Calculated properties

formula & case & functional & remark & result \\
\hline
Al(CH$_3$CH(CH$_2$)CH$_3$)(CH$_3$O)* -> Al(CH$_3$O)* + CH$_3$CH(CH$_2$)CH$_3$* on D023-ZrAl$_3$(110), Al terminated & - & RPBE//rev-vdW-DF2 & this method puts whole depositions too far uphill & reaction energy (each species adsorbed separately) 0.72 eV \\
Si0.5Ge0.5(100)-(2×1), with one F on each dimer atom & etch step F(g) → F (on its neighbour Si), with none of the surface's bonds parted, though Ge-Si is stretched to 3.0 Å (the first reaction of F• near the Ge-Si back bond of (*Si)2(*SiF)GeF), near the site: one Si atom starts bonded to Si at 2.35, Ge at 2.39, Ge at 2.40, Ge at 2.40 Å, 1.22 nm² cell & RPBE//r²SCAN+rVV10 & not checked against measurements; its electronic state is in doubt; one random arrangement of the alloy & reaction energy (from the separated reactants to the product) -3.45 eV \\
bond-breaking step that turns adsorbed Ti(CH$_3$)Cl$_2$ into adsorbed Ti(CH$_3$)Cl plus chlorine adatom on Si/Ti-terminated Ti$_5$Si$_3$(0001) & - & optB88-vdW//rev-vdW-DF2 & this method puts whole depositions too far uphill; the program warned about an electronic state & reaction energy (each species adsorbed separately) -0.49 eV \\
the reaction COOH* → CO* + OH* on Ir(100) & - & rev-vdW-DF2 & not checked against measurements & reaction energy (each species adsorbed separately) -0.66 eV \\
hydroxylated α-Al2O3(0001), with 15.3 bridging OH per nm² & reaction O-H* + (O)2AlMe* → (O)3Al* + CH4 (later ligand exchange; following O-H* + AlMe3 → O-AlMe2* + CH4 and then O-H* + O-AlMe2* → (O)2AlMe* + CH4; the grafted Al is bonded to two O and one OH of the surface), 1.37 nm² cell & HSE06-D3(BJ)//r²SCAN+rVV10 & not checked against measurements & reaction energy (to the separated products) 0.11 eV; reaction energy (to the separated products, at the best site found) -0.06 eV; reaction energy (to the adsorbed products, before desorption) -0.06 eV; desorption energy of the gaseous product 0.17 eV \\
scission of surface-bound CH$_2$C into surface-bound CH$_2$ and a carbon adatom on the Al/Ru termination of RuAl(110) & - & optB88-vdW//rev-vdW-DF2 & not checked against measurements & reaction energy (each species adsorbed separately) 0.20 eV \\
the reaction Ni(CH3C(O)CHC(CH2)O)(acac)* → Ni(acac)* + CH3C(O)CHC(CH2)O* on Al-terminated Ni2Al3(10-11) & acac: acetylacetonate & RPBE//rev-vdW-DF2 & this method puts whole depositions too far uphill & reaction energy (each species adsorbed separately) -1.61 eV \\
the reaction HfCpCl3* → HfCl3* + (Cp)* on Si-terminated HfSi(210) (axes b < c < a) & - & RPBE//rev-vdW-DF2 & this method puts whole depositions too far uphill & reaction energy (each species adsorbed separately) -0.31 eV \\
Si(100)-(2×1) slab fully F-capped at the dimers, one F per dimer atom & etch step (*Si)2(*SiF)SiF + F(g) → (*Si)2SiF2 + *SiF• (F• breaking the Si-Si dimer bond), 1.18 nm² slab cell & HSE06-D3(BJ)//r²SCAN+rVV10 with a ωB97M-V cluster correction & not checked against measurements & reaction energy (from the separated reactants to the product) -3.94 eV \\
surface step BH$_2$OC(CF$_3$)(CHC(CF$_3$)(O))* → BHOC(CF$_3$)(CHC(CF$_3$)(O))* + H* on the Rh(100) surface & - & RPBE//rev-vdW-DF2 & not checked against measurements; a lower, chelated state may have been missed & reaction energy (each species adsorbed separately) -0.44 eV \\
Al$_2$SiO$_5$ in the amorphous state & reaction Al-O + NH3 → Al-NH2 + H-O of one molecule with one Al-O bond, one bond selected for low E$_{TS}$, r = 1.7 Å, CN(attacked Al) = 4 O, CN(leaving O) = 2 Al, θ(Al–O–Al) = 126° & r²SCAN+rVV10 & this method missed its lab check on reaction energies; a learned potential made the glass; other bonds change too; the search is unsure in glasses with a metal; the attacked bond doesn't fully break & reaction energy (from the free gas and the empty glass, negative if favourable) -0.96 eV \\
reaction Mo(CH2CHCH2)Cp(CO)2* → Mo(CH2CCH2)Cp(CO)2* + H* on Mo(111) & - & RPBE//rev-vdW-DF2 & this method puts whole depositions too far uphill & reaction energy (each species adsorbed separately) -0.53 eV \\
bare gold (111) facet & etch step ClF3(g) → ClF2 (on 2 Au) + F (on 2 Au) (ClF3 breaking its Cl-F bond), 1.16 nm² slab cell & r²SCAN+rVV10 & not checked against measurements & reaction energy (from the separated reactants to the product) -3.10 eV \\
Si$_3$H$_8$* → SiH$_3$SiHSiH$_3$* + H* on CsCl-type RuSi(110), Ru/Si termination, 6.2 CO per nm² precoverage & slab cell with a surface area of 0.97 nm² & r²SCAN+rVV10//rev-vdW-DF2 & not checked against measurements; it may split as it lands; an adsorbed state may be short-lived & reaction energy (each species adsorbed separately) -0.23 eV \\
hydroxylated low-cristobalite SiO$_2$(101) with 4.9 non-geminal silanols per nm² & etch step (*O)2SiF2 + HF(g) + NH3(g) → (*O)SiF3 + *OH + NH3(g) (HF breaking the Si-O back bond, with NH3 as the proton's relay; once the site has reacted with 1 HF), 1.63 nm² slab cell & ωB97M-V//r²SCAN+rVV10 & not checked against measurements & reaction energy (from the separated reactants to the separated products) -0.35 eV; reaction energy (from the separated reactants to the separated products, at the best site found) -0.43 eV; reaction energy (from the separated reactants to the adsorbed products, before desorption) -1.02 eV; desorption energy of the gaseous product 0.68 eV \\
phosphosilicate glass (PSG) with P:Si = 1:8 (Si$_{32}$P$_4$O$_{74}$ model) & reaction P=O + HCl → P(Cl)-OH of one molecule with one P=O bond, at one typical double bond, 1.45 Å long, between O bonded to 1 P in all and the attacked P, whose O ligands lie at 1.45, 1.57, 1.57 and 1.58 Å & r²SCAN on r²SCAN+rVV10 geometries & the same calculation in r2SCAN+rVV10 missed its lab check on reaction energies; the glass is a bond-switching model & reaction energy (from the free gas and the empty glass, negative if favourable) 1.01 eV \\
CH$_3$CNCH$_2$_ad → CH$_3$CN_ad + CH$_2$_ad on NiSi(010) (Ni/Si-term., b < a < c) & - & r²SCAN+rVV10//rev-vdW-DF2 & not checked against measurements & reaction energy (each species adsorbed separately) -0.59 eV \\
HfF$_4$(100) surface & ligand transfer F* + SiCl4 → Cl* + SiFCl3, which hands Cl to a top Hf atom (originally bonded to 6 F; already with 2 Cl in place of as many F), 1.52 nm² slab cell & HSE06-D3(BJ)//r²SCAN+rVV10 & not checked against measurements; other bonds change too & reaction energy (from the separated reactants to the separated products) 0.34 eV; reaction energy (from the separated reactants to the adsorbed products, before desorption) -0.43 eV; desorption energy of the gaseous product 0.77 eV \\
the reaction CCCC* → 2 C2* on Sc/Si-terminated ScSi(010) (axes c < a < b) & - & optB88-vdW//rev-vdW-DF2 & not checked against measurements & reaction energy (each species adsorbed separately) -0.29 eV \\
decomposition of surface-bound Pt(CH$_2$CHCH$_2$) to surface-bound Pt(CH$_2$CCH$_2$) and hydrogen adatom on Pt(111) & - & r²SCAN+rVV10//rev-vdW-DF2 & this method puts whole depositions too far uphill & reaction energy (each species adsorbed separately) 0.17 eV \\
elementary step *MoI$_2$ → *MoI + *I on tetragonal-phase MoSi$_2$(110) with mixed Mo/Si termination & - & RPBE//rev-vdW-DF2 & this method puts whole depositions too far uphill & reaction energy (each species adsorbed separately) 0.61 eV \\
silicon-rich hydrogenated amorphous silicon nitride (SiN:H) with 13% H (modelled as Si52N56H16) & reaction Si-H + H2 → Si-H + H2 of one molecule with one Si-H bond, at one 1.49 Å bond picked as typical, with the attacked Si bonded to 1 H, 1 N and 2 Si, and the leaving H to 1 Si & PBE0-D3(BJ) on r²SCAN+rVV10 geometries & the same calculation in r2SCAN+rVV10 missed its lab check on reaction energies; the glass is a bond-switching model; an exchange, so it measures only a rearrangement of the glass & reaction energy (from the free gas and the empty glass, with the by-product removed to the gas, negative if favourable) 0.00 eV \\
BPSG oxide with atomic ratios B/Si = 3/14 and P/Si = 2/14 (simulation cell Si$_{28}$B$_6$P$_4$O$_{75}$) & reaction P=O + H2 → P(H)-OH of one molecule with one P=O bond, typical-bond average, N = 3 & r²SCAN on r²SCAN+rVV10 geometries & the same calculation in r2SCAN+rVV10 missed its lab check on reaction energies; the glass is a bond-switching model & reaction energy (from the free gas and the empty glass, negative if favourable) 0.76 eV \\
reaction SiH* → H* + Si* on Si-terminated Mo3Si(110) precovered with 5.9 O per nm² & slab cell with a surface area of 1.35 nm² & rev-vdW-DF2 & not checked against measurements & reaction energy (each species adsorbed separately) 0.12 eV \\
hydroxylated hexagonal La2O3(0001), with 10.0 OH per nm² & reaction OH* + aniline → NHPh* + H2O (surface group's replacement), 1.20 nm² cell & ωB97M-V//r²SCAN+rVV10 & not checked against measurements; the product isn't quite the equation's & reaction energy (from the separated reactants to the separated products) 0.72 eV; reaction energy (from the separated reactants to the adsorbed products, before desorption) 0.02 eV; desorption energy of the gaseous product 0.70 eV \\
Ge(111) with every top Ge atom bearing a single H & etch step (*Ge)GeF3 + H(g) → *Ge• + GeHF3(g) (H• breaking the last Ge-Ge back bond), 1.25 nm² slab cell & RPBE//r²SCAN+rVV10 & not checked against measurements & reaction energy (from the separated reactants to the separated products) -1.15 eV; reaction energy (from the separated reactants to the adsorbed products, before desorption) -1.02 eV; desorption energy of the gaseous product -0.14 eV \\
amorphous Si3N4 with 4.3 NH2 and 4.3 NH per nm² & reaction N-H* + InMe3 → N-InMe2* + CH4 (first ligand exchange), A$_{cell}$ = 1.16 nm² & rev-vdW-DF2//r²SCAN+rVV10 & not checked against measurements; its edge-sharing tetrahedra may be unusually reactive; one patch of a glass that a learned potential made & reaction energy (from the separated reactants to the separated products) -1.42 eV; reaction energy (from the separated reactants to the adsorbed products, before desorption) -1.61 eV; desorption energy of the gaseous product 0.19 eV \\
the reaction NH3* + O* → NH2* + OH* on Al/Cu-terminated η2-CuAl(001) (axes b < c < a) & - & optB88-vdW//rev-vdW-DF2 & not checked against measurements & reaction energy (each species adsorbed separately) -0.29 eV \\
the reaction SiF2N(CH3)2* → SiFN(CH3)2* + F* on Si-terminated Mo5Si3(110) & - & rev-vdW-DF2 & not checked against measurements & reaction energy (each species adsorbed separately) 0.48 eV \\
conversion of adsorbed W(C$_2$H$_5$)Cl$_4$ and adsorbed hydrogen into adsorbed WCl$_4$ and adsorbed C$_2$H$_6$ on W(110) & - & rev-vdW-DF2 & this method puts whole depositions too far uphill & reaction energy (each species adsorbed separately) 0.16 eV \\
bond-breaking step that turns adsorbed CH$_3$CH(CH$_3$)NH$_2$ into adsorbed CH$_3$CH(CH$_3$)NH plus hydrogen adatom on Co/Si-terminated CoSi$_2$(110) & - & RPBE//rev-vdW-DF2 & not checked against measurements & reaction energy (each species adsorbed separately) -0.11 eV \\
Ni adatom formation via Ni(CH$_3$NC(CH$_3$)NCH$_2$)* → Ni* + CH$_3$NC(CH$_3$)NCH$_2$* on the Al-terminated (100) face of NiAl & - & r²SCAN+rVV10//rev-vdW-DF2 & this method puts whole depositions too far uphill & reaction energy (each species adsorbed separately) -0.19 eV \\